First-principles data

compound, symmetry, case, observed, method, result
SnRb₂Te₄, P2₁/m, -, -, r2SCAN+rVV10, "κ_lat along the a axis at 300 K from the phonon Boltzmann equation in r2SCAN 0.23 W m-1 K-1; κ_lat,b (300 K, BTE, r2SCAN) 0.43 W m-1 K-1; c-axis phonon thermal conductivity κph at T = 300 K (Boltzmann transport equation, r²SCAN meta-GGA) 0.33 W m-1 K-1; Λ50 at 300 K (phonon BTE, r2SCAN) 8.9 nm; average lattice thermal conductivity κL at 300 K without isotope scattering (Boltzmann transport equation, r2SCAN) 0.33 W m-1 K-1; four-phonon (4ph) share of scattering among the phonons responsible for heat transport at 300 K from the Peierls–Boltzmann equation in r2SCAN 13.0 %"
TaAg₃Se₄, P4̄3m, temperature: 300, -, "Boltzmann equation in PET-MAD, on a structure that the potential relaxed and DFT didn't", "mean lattice thermal conductivity κL at 300 K (BTE, machine learning potential) 1.29 W m-1 K-1; maximum directional lattice thermal conductivity κ_lat at T = 300 K (BTE with MLIP force constants) 1.29 W m-1 K-1; smallest principal value of the MLIP-based BTE lattice thermal conductivity tensor at 300 K 1.29 W m-1 K-1; max-to-min anisotropy ratio of the phonon thermal conductivity at 300 K from BTE calculations with a machine-learned force field 1.00; mean lattice contribution to the thermal conductivity at 300 K with all elements monoisotopic (Boltzmann equation, machine-learnt potential) 1.29 W m-1 K-1; average phonon broadening relative to mode frequency at 300 K from the BTE with a machine-learning force field 5.75 %"
Cu5S2Cl3, Cm, (20-3) surface, -, DFT (r2SCAN), E_surf 0.3 J/m²
PdCa₃O₄, Cmce, -, -, r2SCAN+rVV10, formation energy per atom -2.6 eV per atom
HfSc₃N₄, P6₃/mmc, -, -, G0W0@r2SCAN, "τe at 2 eV (G₀W₀) 6.8 fs; electron λ_inel (2 eV, G₀W₀) 2.6 nm; electron λ_inel (5 eV, G₀W₀) 0.7 nm; G0W0 hole lifetime at 2 eV 14.4 fs; hole IMFP at 2 eV (G0W0) 4.5 nm"
CuZn3InS5, P1, -, -, DFT (r2SCAN), formation energy per atom -0.8 eV per atom
Ni₅Mn₅Li₃Ge₅, I4̄m2, -, -, DFT (r2SCAN), modulus of rigidity 62 GPa; tensile modulus 157 GPa
ZrCaSe₂, R3̄m, -, -, "r2SCAN, from the optical spectrum", plasma frequency of the Drude term 4.30 eV
RbCu6As2, I4/mmm, -, -, DFT (r2SCAN), formation energy per atom -0.1 eV per atom
ThMg₄S₆, Cmcm, temperature: 300, -, Boltzmann equation in r2SCAN, "κl,avg at T = 300 K (r²SCAN) 2.48 W m-1 K-1; smallest eigenvalue of the κL tensor at 300 K (r2SCAN-BTE) 1.75 W m-1 K-1; max-to-min anisotropy ratio of the phonon thermal conductivity at 300 K from r²SCAN BTE calculations 2.18; average frequency-normalised phonon broadening at 300 K at the r2SCAN level 2.6 %; fractional contribution of intermode tunnelling to κph at T = 300 K from the phonon Boltzmann equation in r2SCAN 20.00 %"
ScSbO4, Pnc2, -, -, Boltzmann equation in r2SCAN, fractional contribution of intermode tunnelling to κph at T = 300 K from the phonon Boltzmann equation in r2SCAN 1.66 %; max-to-min anisotropy ratio of the phonon thermal conductivity at 300 K from r²SCAN BTE calculations 1.14; smallest eigenvalue of the κL tensor at 300 K (r2SCAN-BTE) 16.90 W m-1 K-1; average relative linewidth ⟨Γ/ω⟩ at 300 K from the r2SCAN phonon Boltzmann equation 0.95 %; directionally averaged lattice thermal conductivity κL at 300 K from the r2SCAN phonon BTE 18.07 W m-1 K-1
Cu2S, Cmcm, -, "Cu2S (phase not stated): density 5.8 g/cm³ (298 K); Cu2S (γ (chalcocite), P21/c): smallest direct gap 1.83 eV (film, 300 K, transmission and reflection)", hybrid DFT (HSE06), theoretical Eg (direct) 1.72 eV; ρ 5.13 g/cm³; energy relative to competing phases -50 meV/atom
tantalum oxide tribromide (TaOBr₃), C2/m, -, -, DFT (r2SCAN), static relative permittivity 29
LaBaCsTe₇, Cmcm, -, -, DFT (r2SCAN), intermediate principal plasma energy normalized to the largest 0.99; solar-weighted absorptance of a planar surface 37 %; localized surface plasmon resonance quality factor −ε1/ε2 at 1064 nm 5.49; reflectance (1064 nm) 70 %; polarization-dependent reflectance difference (1064 nm) 75 points
WNb₂ThSr₂O₁₂, C2/c, -, -, DFT (r2SCAN), K0 83 GPa
RuRe₂B₆, Cmcm, (310) slab, -, DFT (r2SCAN), E_surf 3.1 J/m²